Simulation summary

- Pd2CuAl (I4/mmm), (100) slab, 6.0-Å-thick slab: DFT-HSE06 (remark: doubtful) density of electronic states g(E) within roughly 0.2 eV on either side of the Fermi level 0.177 states/eV per atom
- Ti4N3 (I4/mmm), (100) slab, 6.3-Å-thick slab: r²SCAN+D3(BJ) density of electronic states g(E) within roughly 0.2 eV on either side of the Fermi level 0.573 states/eV per atom
- CoAgAl2 (I-4m2), (100) surface, 11.0 Å film: DFT (LDA) density of electronic states g(E) within roughly 0.2 eV on either side of the Fermi level 0.376 states/eV per atom
- Co6Ga5Ge (Cmmm), (010) slab, 12.1-Å-thick slab: DFT-r2SCAN density of electronic states g(E) within roughly 0.2 eV on either side of the Fermi level 0.508 states/eV per atom, spin polarization near EF 10.65 %, largest local magnetic moment (spin contribution) 0.959 Bohr magnetons
- MgYRh4Sb2 (R-3m): DFT (LDA) density of electronic states g(E) within roughly 0.2 eV on either side of the Fermi level 0.578 states/eV per atom
- Sc6GeSe2S3 (C2/m), (010) slab, 11.2-Å-thick slab: DFT-r2SCAN density of electronic states g(E) within roughly 0.2 eV on either side of the Fermi level 0.518 states/eV per atom
- MgPt2Ga (P6_3/mmc), (10-10) slab, 11.0-Å-thick slab: r²SCAN+SOC density of electronic states g(E) within roughly 0.2 eV on either side of the Fermi level 0.384 states/eV per atom
- TiAl2 (P6_3/mmc), (10-10) slab, 8.8-Å-thick slab: BEEF-vdW density of electronic states g(E) within roughly 0.2 eV on either side of the Fermi level 0.737 states/eV per atom
- MnCo3 (R-3m), (0001) slab, 3.9-Å-thick slab: DFT-PBEsol density of electronic states g(E) within roughly 0.2 eV on either side of the Fermi level 1.146 states/eV per atom, spin polarization near EF -45.64 %
- Nb3Pd (Cmmm), (010) slab, 6.6-Å-thick slab: DFT-PBEsol density of electronic states g(E) within roughly 0.2 eV on either side of the Fermi level 1.024 states/eV per atom
- ScZrNi2 (Fm-3m): DFT-PBEsol density of electronic states g(E) within roughly 0.2 eV on either side of the Fermi level 0.877 states/eV per atom, Fermi velocity averaged over the Fermi surface 3.800 10⁵ m/s, Voigt–Reuss–Hill shear modulus 42.13 GPa, polycrystalline Young's modulus (Hill) 114.6 GPa, C11 186.4 GPa, C12 111.7 GPa
- Ag3Cu (P4/nmm): r²SCAN+D3(BJ)-ATM density of electronic states g(E) within roughly 0.2 eV on either side of the Fermi level 0.269 states/eV per atom
- Ta3Ge2 (P4/mbm), (100) slab, 6.8-Å-thick slab: r²SCAN+SOC density of electronic states g(E) within roughly 0.2 eV on either side of the Fermi level 0.781 states/eV per atom
- Ca3Ag2Ge4 (C2/m), (010) slab, 6.5-Å-thick slab: DFT-HSE06 density of electronic states g(E) within roughly 0.2 eV on either side of the Fermi level 0.374 states/eV per atom
- AgAuSn (F-43m), (110) surface, 6.8 Å film: DFT-PBEsol density of electronic states g(E) within roughly 0.2 eV on either side of the Fermi level 0.465 states/eV per atom
- InNiGe (F-43m), (110) slab, 8.4-Å-thick slab: DFT-HSE06 density of electronic states g(E) within roughly 0.2 eV on either side of the Fermi level 0.462 states/eV per atom
- MnNi3 (P63/mmc): DFT-r2SCAN density of electronic states g(E) within roughly 0.2 eV on either side of the Fermi level 0.654 states/eV per atom, spin polarization near EF -50.98 %, largest local magnetic moment (spin contribution) 3.678 Bohr magnetons [experiment: MnNi3 (Pm-3m): ordered moment = 3.18 μB (for Mn, ordered alloy, average Mn moment)]
- TiAg2Al, film with its surfaces parallel to the (110) planes, thickness ≈ 8 Å, Ta substituted for the outermost Ti: DFT-PBEsol density of electronic states g(E) within roughly 0.2 eV on either side of the Fermi level 0.648 states/eV per atom
- Sc3CoZn2 (P4/mmm), (110) slab, 6.8-Å-thick slab: DFT-PBEsol density of electronic states g(E) within roughly 0.2 eV on either side of the Fermi level 0.971 states/eV per atom
- Nb4Ru5Zn (P4/mmm): DFT-PBEsol density of electronic states g(E) within roughly 0.2 eV on either side of the Fermi level 0.985 states/eV per atom
- Nb5Mo4Al (P4/mmm), (110) slab, 6.9-Å-thick slab: r²SCAN+SOC density of electronic states g(E) within roughly 0.2 eV on either side of the Fermi level 0.957 states/eV per atom
- D0a TiCu3, (100) slab, 6.4-Å-thick slab: DFT-HSE06 density of electronic states g(E) within roughly 0.2 eV on either side of the Fermi level 0.648 states/eV per atom
- CaPtAl2 (R3m), (11-20) slab, 4.3-Å-thick slab: DFT (LDA) (remark: doubtful) density of electronic states g(E) within roughly 0.2 eV on either side of the Fermi level 0.566 states/eV per atom
- Ni7GaAs2 (I4/mmm), (100) slab, 3.6-Å-thick slab: DFT-r2SCAN (remark: doubtful: the cells may differ in a second way, such as a distortion that only some of them made, so their differences needn't come from the stated change) density of electronic states g(E) within roughly 0.2 eV on either side of the Fermi level 0.920 states/eV per atom